Computed values

At the r2SCAN+rVV10 level, (dimethylamino)trimethylsilane adsorbed on molybdenum (110) surface with an ordered (2×1) oxygen adlayer in three-fold hollows at half-monolayer coverage (1.12 nm² surface unit cell) shows a shortest adsorbate–surface N–Mo distance (N of the adsorbate, Mo of the surface) of 2.72 Å, a maximum adsorption-induced Si–N bond stretching in the molecule of 5 % and a Q_Bader(adsorbate) of 0.10 e.